Computed values

A Lu dopant on a Sc site (8-fold site) in Sc$_3$PtNi$_2$ [#123] (1 in 12) was studied in r2SCAN, where its substitutional energy equals 0.11 eV.

Within r2SCAN, a Cl dopant on a S site in Pd$_3$S$_4$ [#227] (1 in 32) is found to have a substitutional energy of 0.06 eV.

Within LDA, Sb substituting for Bi in Mg2InBi [P4/mmm] (1 in 8) (remark: doubtful: it includes the strain energy of another functional's geometry) is found to have a substitutional energy of -0.16 eV.

A Zr dopant on a Zn site in InGaZnO$_4$ (indium gallium zinc oxide) [#160] (1 in 7) was studied in PET-OMat-S (machine-learned potential), where its substitutional energy equals -3.02 eV.

Within MACE-MPA-0 (machine-learned potential), Ag substituting for Pt in ThPt4Ge12 [Im-3] (1 in 8) is found to have a substitutional energy of 2.21 eV.

A Li dopant on a Nb site in Cr3Si-type Nb$_3$Pt (1 in 24) was studied in rMS-RPBEl (remark: doubtful: it includes the strain energy of another functional's geometry), where its substitutional energy equals 0.86 eV.

A Hf dopant on a Sc site in LaScTiIr$_2$ [#119] (1 in 5) was studied in PBEsol, where its substitutional energy equals -0.03 eV.

A Ca dopant on a Ta site in Heusler TaCo$_2$Al (1 in 8) was studied in r2SCAN+rVV10, where its substitutional energy equals 2.47 eV.

Within HSE06, As substituting for Te in Cd3HgSe2Te2 [Cmm2] (1 in 8) (remark: doubtful) is found to have a substitutional energy of 1.82 eV.

Within HSE06, C substituting for S in TiS [P-6m2] (1 in 27) is found to have a substitutional energy of 3.17 eV.

Within r2SCAN+SOC, a Sn dopant on a Si site in Be$_2$Si$_2$P$_3$As [#5] (1 in 16) (remark: doubtful: it includes the strain energy of another functional's geometry) is found to have a substitutional energy of 0.79 eV.

Within HSE06, a Ga dopant on a Ta site in wolframite-type scandium orthotantalate (1 in 4) is found to have a substitutional energy of 8.91 eV.

In substituting for Ga (site 2 of 2) in D022 HfGa3 [I4/mmm] (1 in 27) was studied in PET-OMat-S (machine-learned potential), where its substitutional energy equals 0.46 eV.

An Au dopant on an In site in Cu3Au-type Pt$_3$In (1 in 8) was studied in r2SCAN, where its substitutional energy equals 2.25 eV.

Within r2SCAN, a Bi dopant on a Si site in La$_4$Si$_2$Sb [#122] (1 in 8) is found to have a substitutional energy of -0.79 eV.

Ge substituting for C in CsPbCO3F [P-6m2] (1 in 6) was studied in PBEsol (remark: doubtful: the cell's symmetry or starting geometry may have kept it from a lower structure), where its substitutional energy equals 1.96 eV.